Computed values

We ran rev-vdW-DF2 on the reaction CH3OH* → CH3O* + H* on Ru(0001) (remark: this method missed its lab check) and found that its activation energy (E_a) relative to the adsorbed reactant state is 0.74 eV and its transition-state energy relative to the gas-phase reactant is -0.02 eV.

We ran optB88-vdW//rev-vdW-DF2 on formation of cyclo[CCCH2CH2CCHCH2CH2]* and H* from cyclo[CCH2CH2CCHCH2CH2CH]* on the Ir(211) facet (remark: the same calculation in rev-vdW-DF2 missed its lab check) and found that its activation energy (E_a) relative to the adsorbed reactant state is 0.10 eV.

When the CH3CH2CH3* → CH3CH2CH2* + H* step on the Si-terminated RhSi(011) slab (MnP prototype, axes b < a < c) is calculated with rev-vdW-DF2 (remark: this method missed its lab check), the activation energy (E_a) relative to the adsorbed reactant state is 1.15 eV and the transition-state energy relative to the gas-phase reactant is 0.79 eV.

When Al(CH3)3Cl(a) → Al(CH3)2Cl(a) + CH3(a) on the rhodium (111) surface is calculated with rev-vdW-DF2 (remark: this method missed its lab check; a pose with a barely broken bond is lower; an earlier saddle may be higher), the activation energy (E_a) relative to the adsorbed reactant state is 0.08 eV.

When the reaction Ru(acac)2(CO)2* → Ru(CH3C(O)CC(CH3)O)(acac)(CO)2* + H* on Al-terminated RuAl(100) precovered with 1.9 acac per nm² (1.61 nm² cell, acac: acetylacetonate) is calculated with r2SCAN+rVV10//rev-vdW-DF2 (remark: the same calculation in rev-vdW-DF2 missed its lab check on clean surfaces' barriers; the barrier may be too high, as the path starts above the reactants' lowest state), the activation energy (E_a) relative to the adsorbed reactant state is 0.91 eV.

When the SiCl3CH2CHCH2* → CH2CHCH2* + SiCl3* reaction on silicon-terminated IrSi(011) (axes b < a < c) is calculated with optB88-vdW//rev-vdW-DF2 (remark: the same calculation in rev-vdW-DF2 missed its lab check), the activation energy (E_a) relative to the adsorbed reactant state is 1.41 eV and the transition-state energy relative to the gas-phase reactant is 0.12 eV.

We ran rev-vdW-DF2 on the reaction TaCp(CO)* → Ta(CO)* + (Cp)* on Al-terminated Al3Ta(110) (remark: this method missed its lab check; only an estimate, as no saddle converged) and found that its activation energy (E_a) relative to the adsorbed reactant state is 2.64 eV.

When the reaction Al(C2H5)3I* → Al(C2H5)3* + I* on Al/Sc-terminated Al3Sc(111) is calculated with rev-vdW-DF2 (remark: this method missed its lab check), the activation energy (E_a) relative to the adsorbed reactant state is 0.07 eV.